DFT results

| Compound | Space group | Case | Method | Remark | Result |
|---|---|---|---|---|---|
| Nb$_{3}$Ru$_{5}$Ta$_{2}$ | P2/m, No. 10 | Ti substitutional on Ta, 1 in 6 | DFT-HSE06 | - | energy of substitution -0.5 eV |
| AgAuH$_{6}$Rb$_{2}$ | I4/mmm, No. 139 | (100) surface plane, 8.7 Å film | DFT-HSE06 | - | computed minimum direct energy gap 3.754 eV |
| Ni$_{2}$PdSn$_{4}$ | C2/m, No. 12 | (001) surface plane, 5.1 Å film | SG4 | - | work function φ 4.3 eV |
| UBiTe | P4/nmm | (100) surface, 4.3 Å film | PBEsol+SOC | - | specific surface energy 0.7 J/m2 |
| Fe$_{2}$Ni$_{6}$Pd | C2/m, No. 12 | (001) surface plane, 14.3 Å film | DFT-HSE06 | doubtful: it includes the strain energy of another functional's geometry | specific surface energy 2.3 J/m2 |
| Cr$_{7}$Mo$_{6}$ | R-3m, No. 166 | - | mBEEF | doubtful: it includes the strain energy of another functional's geometry | formation enthalpy 0.3 eV per atom |
| In6AlP5Sb2 | R3m | neutral P vacancy (site 5 of 5), 42-atom cell, from the pure elements | r2SCAN+D3(BJ) | doubtful | defect formation energy 2.7 eV |
| Au$_{2}$Nb | P6/mmm, No. 191 | (10-10) surface plane, 16.0 Å film | HSEsol+SOC | - | mean density of states in a window of roughly ±0.2 eV centred on E$_{F}$ 0.457 states/eV per atom |
| Be$_{7}$Cu$_{8}$Fe | Fd-3m, No. 227 | far pair | SOGGA | doubtful | pairwise interaction energy ΔE$_{int}$ (positive = repulsive) 0.214 eV |
| TaNb6MoC4 | P3m1 | - | DFT-HSE06 | - | mean density of states in a window of roughly ±0.4 eV centred on E$_{F}$ 0.287 states/eV per atom |
| AgAuCu$_{2}$ | Pmmm, No. 47 | - | DFT (LDA) | - | mean density of states in a window of roughly ±0.4 eV centred on E$_{F}$ 0.268 states/eV per atom |
| Au$_{6}$BaSr$_{2}$ | - | (10-10)-cut slab, about 7 Å thick ({11-20} on the underlying hexagonal axes) | DFT-HSE06 | - | computed VBM–CBM gap 0.0 eV |
| CdMg$_{2}$Se$_{3}$ | Cc, No. 9 | (010) surface plane, 6.3 Å film | DFT-PBEsol | - | specific surface energy 0.5 J/m2 |
| Co$_{4}$RuZr$_{5}$ | P4/mmm, No. 123 | (101) surface plane, 9.3 Å film | HSEsol | - | work function φ 4.0 eV |
| Ag$_{4}$BaZn$_{4}$ | I4/m, No. 87 | - | r2SCAN+SOC | - | computed VBM–CBM gap 0.0 eV |
| S$_{2}$Si | Pna2$_{1}$, No. 33 | (110) surface plane, 13.9 Å film | DFT-r2SCAN | - | E$_{vac}$ − E$_{VBM}$ 6.5 eV |
| Ca2IrInN | P4/mmm | - | DFT-PBEsol | - | mean density of states in a window of roughly ±0.4 eV centred on E$_{F}$ 0.440 states/eV per atom |
| N$_{3}$Nb$_{2}$V | R32, No. 155 | - | DFT-PBEsol | - | mean density of states in a window of roughly ±0.4 eV centred on E$_{F}$ 0.192 states/eV per atom |
| BaVAs2O8 | C2/m | (100) surface, 12.3 Å film | CHGNet 0.3.0 (machine-learned potential) | - | specific surface energy 0.6 J/m2 |
| Ge$_{2}$O$_{8}$SiSn | P2/m, No. 10 | - | DFT-PBEsol | - | shear sound speed (polycrystalline) 4.619 km/s; Θ$_{D}$ (elastic) 717.8 K |
| Nb$_{2}$PZr | Cmcm, No. 63 | - | DFT-HSE06 | - | mean density of states in a window of roughly ±0.4 eV centred on E$_{F}$ 0.352 states/eV per atom |
| HgMg$_{4}$SeTe$_{4}$ | I-4, No. 82 | - | DFT (LDA) | - | harmonic average of the effective mass of holes over crystal directions 0.382 m_e |
| H$_{12}$PbSnSr$_{2}$ | R-3, No. 148 | - | DFT-HSE06 | doubtful: it includes the strain energy of another functional's geometry | formation enthalpy 0.1 eV per atom |
| S$_{3}$TeW$_{2}$ | - | Bi substitutional on W (next to 5 S and 1 Te) in a sheet, 1 in 12 | r2SCAN+D3(BJ) | doubtful | electron affinity (EA) 5.4 eV |
| Ag | - | - | r2SCAN+rVV10 | - | mean density of states in a window of roughly ±0.4 eV centred on E$_{F}$ 0.257 states/eV per atom |
| Cu$_{2}$InPd | P4/mmm, No. 123 | - | HSEsol | - | mean density of states in a window of roughly ±0.4 eV centred on E$_{F}$ 0.290 states/eV per atom |
| PdPtSc$_{2}$ | P4/mmm, No. 123 | Mn substitutional on Sc, 1 in 16 | DFT-r2SCAN | - | mean density of states in a window of roughly ±0.4 eV centred on E$_{F}$ 0.580 states/eV per atom; spin polarisation of the electronic states near the Fermi level -1.15 %; total magnetic moment per cell 4.776 Bohr magnetons; largest local magnetic moment (spin contribution) 4.406 Bohr magnetons |
| C$_{4}$Hf$_{2}$NbTi | R3m, No. 160 | neutral Hf antisite on the Nb site, 32-atom cell, from the pure elements | DFT-r2SCAN | - | defect formation energy -0.8 eV |
| perovskite O$_{3}$RuY | - | (100) surface plane, 8.7 Å film | vdW-DF-C09 | doubtful: it includes the strain energy of another functional's geometry | specific surface energy 2.0 J/m2 |
| C$_{2}$Ge$_{3}$Si$_{11}$ | P1, No. 1 | - | DFT (LDA) | - | mean density of states in a window of roughly ±0.4 eV centred on E$_{F}$ 0.107 states/eV per atom |
| CdMgTe$_{6}$Zn$_{4}$ | P1, No. 1 | - | DD-r2SCANH | - | computed largest eigenvalue gap in the neighborhood of the Fermi level 2.383 eV; computed HOMO-LUMO gap 2.383 eV |
| FeO$_{4}$Se | Pmn2$_{1}$, No. 31 | - | HSE12s | not the ground state | net spin moment 0.7 μB per atom |